DFT-r2SCAN predicts that orthorhombic Mg₅Sn₂(110) (space group Ibam, #72) (13.1 Å film) (remark: doubtful) has a WF of 3.53 eV. r²SCAN+SOC predicts that monoclinic C₂Hf₃N₂Zr(010) (space group C2/m, #12) (8.1 Å film) has a WF of 3.08 eV. DFT-HSE06 predicts that tetragonal Ag₈Cr(001) (space group I4/mmm, #139) (8.1 Å film) has a WF of 3.94 eV. DFT-HSE06 gives cubic MnMoV₂(110) (space group Fm3̄m, #225) (4.2 Å film) a WF of 4.43 eV. r²SCAN+rVV10 predicts that orthorhombic HfSbTe(100) (space group Immm, #71) (5.8 Å film) has a WF of 4.01 eV. DFT-HSE06 predicts that a film, in (110) orientation, of CaPtZn₃ (about 10 Å thick ({112} on the underlying tetragonal axes), with Ba for the outermost Ca) has a WF of 2.80 eV. DFT-PBEsol gives hexagonal CoIr₃(112̄0) (space group P6̄m2, #187) (5.4 Å film) a WF of 5.00 eV. DFT-HSE06 gives a two-dimensional (2D) nanosheet of rhombohedral Cr₃Te₈Ti (space group R3̄m, #166) (2 layers) (remark: doubtful: this k-mesh is coarse for a metal) a WF of 5.53 eV. r²SCAN+rVV10 predicts that rhombohedral CoGa₄Ru₂Sc(112̄0) (space group R3̄m, #166) (8.5 Å film) has a WF of 4.56 eV. DFT (LDA) gives tetragonal MoV(001) (space group P4/nmm, #129) (12.2 Å film) a WF of 4.44 eV. TM gives tetragonal GeIr₃(101) (space group I4/mcm, #140) (6.6 Å film) a WF of 4.94 eV. DFT-r2SCAN predicts that tetragonal Si₂TaTi₂(101) (space group P4/mbm, #127) (9.0 Å film) has a WF of 3.87 eV. DFT-r2SCAN gives rhombohedral N₂V₃(0001) (space group R3̄c, #167) (9.4 Å film) a WF of 5.18 eV. DFT-r2SCAN gives triclinic Nb₃TaTi₂(100) (space group P1̄, #2) (10.4 Å film) a WF of 3.93 eV. DFT-HSE06 gives tetragonal In₂Rh₂Zn(100) (space group P4/mbm, #127) (6.5 Å film) a WF of 4.15 eV. DFT (LDA) predicts that the (10-10) surface of TiTaAl (space group P63/mmc) (11.8 Å film) has a WF of 3.72 eV.